[r2SCAN ΔSCF] amorphous HfO2 sandwiched between TaN(001) electrodes, Hf atom (bonded to 7 O at 1.98 to 2.62 Å; 3.5 Å into the amorphous HfO2 from the electrode's outer plane) in a stack (remark: atoms' shifts narrowly missed their lab check; one small model of the interface; a final state screened by an electron from the metal, up to 1 eV under the poorly screened one; the oxide's binding energies are probably too high): EB^F(Hf 4f, solid) − EB^V(Hf 4f, HfF4 gas) = -7.93 eV
[LAK ΔSCF on r2SCAN geometries] TiN(001)/m-HfO2(010)/TiN(001) (+3.7 O/nm²), Hf atom (bonded to 5 O at 1.90 to 2.31 Å; 2.3 Å from the defect's centre; 3.0 Å into the monoclinic HfO2(010) from the electrode's outer plane) at an O vacancy (2.0 Å into the monoclinic HfO2(010) from the electrode's outer plane) in a stack (remark: atoms' shifts narrowly missed their lab check; one small model of the interface; a lower structure may be missing; a final state screened by an electron from the metal, up to 1 eV under the poorly screened one; the oxide's binding energies are probably too high): EB^F(Hf 4f, solid) − EB^V(Hf 4f, HfF4 gas) = -8.48 eV
[r2SCAN ΔSCF] monoclinic HfO2(010) between Pt(111) electrodes, Hf atom (bonded to 5 O at 1.96 to 2.69 Å and 1 Pt at 2.62 Å; 2.5 Å into the monoclinic HfO2(010) from the electrode's outer plane) in a stack (remark: atoms' shifts narrowly missed their lab check; one small model of the interface; the oxide's binding energies are probably too high): EB^F(Hf 4f, solid) − EB^V(Hf 4f, HfF4 gas) = -9.62 eV
[PBEsol ΔSCF on r2SCAN geometries] m-phase HfO2(001) contacted on both sides by TaC(001), Hf atom (bonded to 4 O at 1.88 to 2.28 Å and 1 Ta at 3.08 Å; 3.0 Å into the monoclinic HfO2(001) from the electrode's outer plane) in a stack (remark: atoms' shifts narrowly missed their lab check; one small model of the interface; a final state screened by an electron from the metal, up to 1 eV under the poorly screened one; the oxide's binding energies are probably too high): EB^F(Hf 4f, solid) − EB^V(Hf 4f, HfF4 gas) = -9.04 eV
[PBEsol ΔSCF on r2SCAN geometries] amorphous HfO2 sandwiched between Ti3AlC(001) electrodes, Hf atom (bonded to 6 O at 1.95 to 2.26 Å; 3.1 Å into the amorphous HfO2 from the electrode's outer plane) in a stack (remark: atoms' shifts narrowly missed their lab check; one small model of the interface; the stack's own moments are left out; a final state screened by an electron from the metal, up to 1 eV under the poorly screened one; the oxide's binding energies are probably too high): EB^F(Hf 4f, solid) − EB^V(Hf 4f, HfF4 gas) = -8.20 eV
[r2SCAN ΔSCF] a-HfO2 with W(110) top and bottom electrodes, Hf atom (bonded to 5 O at 2.05 to 2.17 Å and 1 W at 3.32 Å; 2.7 Å into the amorphous HfO2 from the electrode's outer plane) in a stack (remark: atoms' shifts narrowly missed their lab check; one small model of the interface; the stack has a lower, rebuilt form; a final state screened by an electron from the metal, up to 1 eV under the poorly screened one; the oxide's binding energies are probably too high): EB^F(Hf 4f, solid) − EB^V(Hf 4f, HfF4 gas) = -9.06 eV
[LAK ΔSCF on r2SCAN geometries] orthorhombic Hf0.5Zr0.5O2 between TiN(111) electrodes with 5.6 more O per nm², Hf atom (bonded to 1 H at 1.95 Å and 5 O at 2.04 to 2.17 Å; bonded to the added H; 3.0 Å into the orthorhombic Hf0.5Zr0.5O2 from the electrode's outer plane that the polarization points towards) at interstitial H (2.5 Å into the orthorhombic Hf0.5Zr0.5O2 from the electrode's outer plane that the polarization points towards) in a stack (remark: atoms' shifts narrowly missed their lab check; one small model of the interface; the oxide has a head-to-head domain wall; a final state screened by an electron from the metal, up to 1 eV under the poorly screened one; the oxide's binding energies are probably too high): EB^F(Hf 4f, solid) − EB^V(Hf 4f, HfF4 gas) = -8.40 eV
[PBEsol ΔSCF on HSE06+D3(BJ) geometries] a-HfO2/ML-WSe2, mean line of the regular Hf atoms inside the amorphous HfO2 in a stack (remark: one small model of the interface): difference of the Hf 4f binding energy from that of gaseous HfF4 (the solid's counted from the valence band maximum of monolayer WSe2, and the gas's from the vacuum level) = -8.93 eV